DFT results

DFT-r2SCAN gives CoSSb (P2_13, No. 198) (remark: signs depend on the cell's orientation) a SHG tensor component d14 of -57.2 pm/V.

r2SCAN+rVV10 predicts that Cd3Cl3P (P-3m1, No. 164) (at 300 K) has a cubic-to-harmonic force ratio in percent at classical thermal displacements of 21, a four-phonon share of heat-carrying phonon scattering in per cent of 30 and a Wigner coherence term as a percentage of total κL of 21.

DFT-r2SCAN gives BaF4Pd (I4/mcm, No. 140) (remark: without LO-TO splitting) a highest optical phonon frequency at Γ of 505 cm-1.

r2SCAN+rVV10 gives KCd4As3 (R-3m) a pressure derivative of the highest mode frequency of 4.2 cm-1/GPa, a mode Grüneisen parameter of the highest-frequency phonon of 0.84, a smallest Gruneisen parameter of phonon modes at 50 cm-1 and above of 0.84 and an elastic bulk modulus of 40 GPa.

r2SCAN + spin-orbit coupling predicts that CuInMg2S4 (I-42m, No. 121) has an equilibrium electron-hole pair density of the undoped crystal at 900 K of 1.4e+16 per cm³.

DFT-r2SCAN predicts that NZr6 (P-31m, No. 162) has a pressure derivative of the highest mode frequency of 4.8 cm-1/GPa, a mode Grüneisen parameter of the highest-frequency phonon of 1.11, a smallest Gruneisen parameter of phonon modes at 50 cm-1 and above of 0.3 and an elastic bulk modulus of 112 GPa.

r2SCAN + spin-orbit coupling predicts that holes in the valence band of H2O4PTl (P2_1/c, No. 14) has a Seebeck coefficient at 600 K and a carrier concentration of 1e+18 cm⁻³ of 740 uV/K, a Seebeck coefficient at 600 K and a carrier concentration of 1e+19 cm⁻³ of 542 uV/K, a Seebeck coefficient at 600 K and a carrier concentration of 1e+20 cm⁻³ of 346 uV/K and a Seebeck coefficient at 600 K and a carrier concentration of 1e+21 cm⁻³ of 164 uV/K.

r2SCAN+rVV10 gives Mo3Se8V (P-6m2, No. 187) (remark: without LO-TO splitting) a highest optical phonon frequency at Γ of 360 cm-1.

DFT-r2SCAN predicts that AlO12Ru2Sr6 (C2/m, No. 12) has a root-mean-square displacement of strontium atoms along a at 298 K of 0.082 angstrom, an rms displacement of Sr along the b axis at 298 K of 0.083 angstrom, a root-mean-square displacement of strontium along the c axis at 298 K of 0.069 angstrom, a root-mean-square displacement of aluminum atoms along a at 298 K of 0.061 angstrom, an rms displacement of Al along the b axis at 298 K of 0.061 angstrom and a root-mean-square displacement of aluminum along the c axis at 298 K of 0.067 angstrom.

r2SCAN+rVV10 gives AsIn3S3 (Cm, No. 8) a phonon cutoff frequency of 367 cm-1, a maximum ωLO(Γ) of 366 cm-1, a mean phonon frequency of 177 cm-1, a Debye temperature from the first moment of the phonon density of states of 340 K, a largest frequency gap in the phonon band structure of 36 cm-1 and a zero-point energy of 32.9 meV per atom.

DFT-r2SCAN predicts that In2O7Si2 (Fd-3m, No. 227) has a one-dimensional r.m.s. amplitude of vibration of indium atoms at 298 K of 0.080 angstrom, a one-dimensional r.m.s. amplitude of vibration of silicon atoms at 298 K of 0.054 angstrom and a one-dimensional r.m.s. amplitude of vibration of oxygen atoms at 298 K of 0.065 angstrom.

r2SCAN + spin-orbit coupling gives electrons in MgHgSi2P4 (I-4) a Seebeck coefficient at 600 K and a carrier concentration of 1e+18 cm⁻³ of -542 uV/K, a Seebeck coefficient at 600 K and a carrier concentration of 1e+19 cm⁻³ of -350 uV/K, a Seebeck coefficient at 600 K and a carrier concentration of 1e+20 cm⁻³ of -196 uV/K and a Seebeck coefficient at 600 K and a carrier concentration of 1e+21 cm⁻³ of -85 uV/K.